The (10-14) facet of hexagonal Fe2 I1 La2 (P6₃/mmc) (top layer Fe₂I, then 2 La) was studied in r2SCAN+rVV10, where its local moment on the iron atoms nearest the surface equals 2.56 Bohr magnetons. The (011) facet of monoclinic B3 H3 O7 Zn1 (P2₁/c) (top layer H (out of ZnH), then half a plane of H, O, Zn (out of ZnH) and BO₂H) was studied in DFT (r2SCAN), where its surface energy σ equals 0.65 J/m2. Gadolinium vacancy migration in weberite-type Gd₃NbO₇ (C222₁) (ion charge: 3, path: the easiest) was studied in HSE06 on a learned potential's paths, where its migration energy barrier equals 2.24 eV. Substitutional gallium on the zirconium site complexed with substitutional calcium on the zirconium site in m-ZrO₂ was studied in hybrid DFT (HSE06) (remark: the host may rearrange around Ca_Zr–Ga_Zr(+1); a lower state of Ca_Zr–Ga_Zr(+1) may be missing; the host may rearrange around Ca_Zr–Ga_Zr(0)), where its E(0/+) - E_VBM equals 0.64 eV and its E_CBM - E(0/+) equals 4.57 eV. Within hybrid DFT (HSE06), the (010) facet of orthorhombic ordered Mg₀.₂₅Hg₀.₇₅Te (Pmn2₁) (top layer MgHgTe₂, then Hg₂Te₂, from the bulk band edges) is found to have an EA of 4.64 eV. Within r2SCAN with HSE06 band edges, substitutional sulfur on the nitrogen site in rock-salt AlN (optimal growth conditions for forming the defect) is found to have a defect formation energy ΔHD,q (q = +1, EF = EV) of 1.37 eV, a defect formation energy ΔHD,q (q = 0, EF = EV) of 6.88 eV and a defect formation energy ΔHD,q (q = -1, EF = EV) of 12.85 eV. Substitutional carbon on the oxygen site in monoclinic Li4 O5 Se1 (C2/c) (8f site at (0.09, 0.18, 0.93)) was studied in r2SCAN with HSE06 band edges (remark: further charges may be stable), where its number of unpaired electrons in the +2 charge state equals 0.00, its number of unpaired electrons in the +1 charge state equals 1 and its number of unpaired electrons in the 0 charge state equals 0.00. Within r2SCAN+rVV10, orthorhombic Au2 S3 Si1 (Cmc2₁) is found to have an electron affinity of the monolayer of 3.41 eV, a geometric thickness of one layer (without vdW radii) of 3.67 Å, a basal spacing of the crystal of 5.82 Å and a shortest interlayer contact distance d_min of 3.50 Å. Within r2SCAN+rVV10 with HSE06 band edges, chlorine on the selenium site in monoclinic Ag1 Bi2 Cl1 Se3 (P2₁/m) (2e site at (0.2, 0.25, 0.66), most favorable growth conditions for the defect) is found to have a defect formation energy ΔHD,q (q = +1, EF = EV) of -0.49 eV and a defect formation energy ΔHD,q (q = 0, EF = EV) of 0.61 eV. Within hybrid DFT (HSE06), the (100) facet of tetragonal ordered AlSb₀.₅As₀.₅ (P-4m2) (top layer AlAs, then AlSb, from the bulk band edges) is found to have a valence band maximum below the vacuum level of 5.24 eV. Ge migration by the interstitial mechanism in La2O3 (P-3m1) (hexagonal, charge +4) was studied in DFT (r2SCAN) (remark: The lowest form's or the saddle's largest moves, in the smaller cell and then in HSE06, add up to over 0.8 Å, so HSE06's value is less sure), where its migration barrier in the (0 0 1) plane equals 1.52 eV and its 3D migration energy Em (upper bound) equals 2.56 eV. The (110) facet of cubic Au1 Pt4 U1 (F-43m) (top layer half a plane of Pt, then UPt₂Au) was studied in DFT (r2SCAN), where its scalar surface stress ½ Tr f (positive if tensile) equals 1.8 N/m. The (100) surface of SnB4S7 (Pmn21) (ending in half a plane of SnS over BS2) was studied in DFT (r2SCAN), where its surface energy σ equals 0.35 J/m2. A self-localized hole in tetragonal Al2 Be1 N4 Si1 (I-42m) was studied in DFT (r2SCAN), where its trapping energy equals 0.34 eV, its level position above the VBM equals 1.44 eV, its strain energy of the distorted lattice equals 1.10 eV and its hopping barrier equals 0.24 eV. Zinc on the strontium site in double perovskite Sr₂ZnMoO₆ (I4/m) was studied in r2SCAN with HSE06 band edges, where its zero-phonon line for electron capture in charge state +3 equals 2.69 eV, its reorganization energy for electron capture by the q = +3 defect equals 1.29 eV, its average phonon energy ⟨ħω⟩ for electron trapping at a defect of charge +3 equals 81 meV, its HR factor S, lower limit (e⁻ capture, charge state +3) equals 16.0, its classical ΔEb for nonradiative electron capture at charge +3 equals 0.38 eV and its emission peak energy for radiative electron capture in charge state +3 equals 1.40 eV. Substitutional fluorine on the sulfur site in orthorhombic Cd4 O1 S3 (Pmn2₁) (4b (0.25 0.33 0.11), allowed μi giving the lowest defect E_form) was studied in r2SCAN with HSE06 band edges, where its formation energy (EF = Eg/2) equals -0.16 eV.